Crystal	Theory	Remark	Result
gas-phase reaction [Zn(vinyl)2]2 → 2 Zn(vinyl)2	CCSD(T)//PBE0-D3(BJ)	not checked against measurements; the dimer is a loose pair	ΔH_298K of dissociation 51.1 kJ/mol
gas-phase reaction [Zr(iPr)4]2 → 2 Zr(iPr)4	ωB97M(2)//PBE0-D3(BJ)	not checked against measurements; the dimer is a loose pair	ΔH_298K of dissociation 30.4 kJ/mol
gas-phase reaction [Sb(OiPr)3]2 → 2 Sb(OiPr)3	ωB97M(2)//PBE0-D3(BJ)	not checked against measurements	ΔH_298K of dissociation 59.8 kJ/mol
the gas-phase reaction [BCl2(NH2)]2 → 2 BCl2(NH2)	ωB97M(2)//PBE0-D3(BJ)	not checked against measurements	ΔH_298K of dissociation 68.4 kJ/mol
gas-phase reaction [Y(SMe)3]2 → 2 Y(SMe)3	PBE0-D3(BJ)	not checked against measurements	ΔH_298K of dissociation 309.9 kJ/mol; entropy of reaction, ΔS_rxn (T = 298 K, P = 1 bar) 219 J/(mol K)
gas-phase reaction [BH2(SMe)]2 → 2 BH2(SMe)	CCSD(T)//PBE0-D3(BJ)	not checked against measurements	ΔH_298K of dissociation 79.6 kJ/mol
gas-phase reaction [AlCl2(OEt)]2 → 2 AlCl2(OEt)	PBE0-D3(BJ)	not checked against measurements	ΔH_298K of dissociation 297.4 kJ/mol; entropy of reaction, ΔS_rxn (T = 298 K, P = 1 bar) 227 J/(mol K)
gas-phase reaction [BCl2Br]2 → 2 BCl2Br	CCSD(T)//PBE0-D3(BJ)	not checked against measurements; the dimer is a loose pair	ΔH_298K of dissociation 9.3 kJ/mol
gas-phase reaction [BeEt2]2 → 2 BeEt2	CCSD(T)//PBE0-D3(BJ)	not checked against measurements	ΔH_298K of dissociation 100.7 kJ/mol
the gas-phase reaction Rh2Cl2(CO)4 → 2 RhCl(CO)2	ωB97M(2)//PBE0-D3(BJ)	not checked against measurements	dissociation enthalpy (T = 298 K) 263.0 kJ/mol
gas-phase reaction [InMe2(OAc)]2 → 2 InMe2(OAc)	r2SCAN-D4//PBE0-D3(BJ)	not checked against measurements	ΔH_298K of dissociation 87.1 kJ/mol
gas-phase reaction [Cd(NH2)2]2 → 2 Cd(NH2)2	r2SCAN-D4//PBE0-D3(BJ)	not checked against measurements	ΔH_298K of dissociation 118.3 kJ/mol
gas-phase reaction [ZnCl(SMe)]2 → 2 ZnCl(SMe)	ωB97M(2)//PBE0-D3(BJ)	not checked against measurements	ΔH_298K of dissociation 131.2 kJ/mol
gas-phase reaction [Ge(OH)2]2 → 2 Ge(OH)2	PBE0-D3(BJ)	not checked against measurements	ΔH_298K of dissociation 91.8 kJ/mol; entropy of reaction, ΔS_rxn (T = 298 K, P = 1 bar) 175 J/(mol K)
gas-phase reaction [AlH2I]2 → 2 AlH2I	CCSD(T)//PBE0-D3(BJ)	not checked against measurements	ΔH_298K of dissociation 124.3 kJ/mol
gas-phase reaction [Zr(NCO)4]2 → 2 Zr(NCO)4	ωB97M-V//PBE0-D3(BJ)	not checked against measurements	ΔH_298K of dissociation 103.0 kJ/mol; Gibbs free energy of reaction at 298 K and 1 bar 50 kJ/mol; Gibbs free energy of reaction at 500 K and 1 bar 13 kJ/mol; Gibbs free energy of reaction at 700 K and 1 bar -24 kJ/mol
gas-phase reaction [MoF4]2 → 2 MoF4	r2SCAN-D4//PBE0-D3(BJ)	not checked against measurements; a ground state's spin is unsure	ΔH_298K of dissociation 99.8 kJ/mol
gas-phase reaction Al2(C2H5)6 → 2 Al(C2H5)3	PBE0-D3(BJ)	not checked against measurements	dissociation enthalpy (T = 298 K) 103.4 kJ/mol; ΔS_reaction (T = 298 K, P = 1 bar) 221 J/(mol K)
the gas-phase reaction [ScMe3]2 → 2 ScMe3	ωB97M(2)//PBE0-D3(BJ)	not checked against measurements	ΔH_298K of dissociation 224.4 kJ/mol
gas-phase reaction [In(NEtMe)3]2 → 2 In(NEtMe)3	ωB97M-V//PBE0-D3(BJ)	not checked against measurements	ΔH_298K of dissociation 198.6 kJ/mol; Gibbs free energy of reaction at 298 K and 1 bar 123 kJ/mol; Gibbs free energy of reaction at 500 K and 1 bar 72 kJ/mol; Gibbs free energy of reaction at 700 K and 1 bar 22 kJ/mol
gas-phase reaction [CuF]2 → 2 CuF	PBE0-D3(BJ)	not checked against measurements	ΔH_298K of dissociation 176.1 kJ/mol; entropy of reaction, ΔS_rxn (T = 298 K, P = 1 bar) 126 J/(mol K)
gas-phase reaction Co2(CO)8 → 2 Co(CO)4	ωB97M-V//PBE0-D3(BJ)	not checked against measurements; unsure, as CCSD(T) disagrees	dissociation enthalpy (T = 298 K) 58.9 kJ/mol
gas-phase reaction [Sb(OEt)3]2 → 2 Sb(OEt)3	r2SCAN-D4//PBE0-D3(BJ)	not checked against measurements	ΔH_298K of dissociation 60.7 kJ/mol
the gas-phase reaction [Sc(SiH3)3]2 → 2 Sc(SiH3)3	r2SCAN-D4//PBE0-D3(BJ)	not checked against measurements	ΔH_298K of dissociation 370.1 kJ/mol
gas-phase reaction [GaH2(NMe2)]2 → 2 GaH2(NMe2)	ωB97M(2)//PBE0-D3(BJ)	not checked against measurements	ΔH_298K of dissociation 191.9 kJ/mol
the gas-phase reaction [GaH]2 → 2 GaH	ωB97M(2)//PBE0-D3(BJ)	not checked against measurements	ΔH_298K of dissociation 111.8 kJ/mol
gas-phase reaction [AlF3]2 → 2 AlF3	r2SCAN-D4//PBE0-D3(BJ)	-	ΔH_298K of dissociation 210.2 kJ/mol
gas-phase reaction [Bi(OSiMe3)3]2 → 2 Bi(OSiMe3)3	r2SCAN-D4//PBE0-D3(BJ)	not checked against measurements	ΔH_298K of dissociation 88.8 kJ/mol
gas-phase reaction [ScF3]2 → 2 ScF3	CCSD(T)//PBE0-D3(BJ)	not checked against measurements	ΔH_298K of dissociation 263.1 kJ/mol
gas-phase reaction [Al(OiPr)3]2 → 2 Al(OiPr)3	ωB97M(2)//PBE0-D3(BJ)	not checked against measurements	ΔH_298K of dissociation 280.8 kJ/mol
gas-phase reaction [BCl2I]2 → 2 BCl2I	CCSD(T)//PBE0-D3(BJ)	not checked against measurements; the dimer is a loose pair	ΔH_298K of dissociation 11.0 kJ/mol
gas-phase reaction [La(OtBu)3]2 → 2 La(OtBu)3	r2SCAN-D4//PBE0-D3(BJ)	not checked against measurements	ΔH_298K of dissociation 219.2 kJ/mol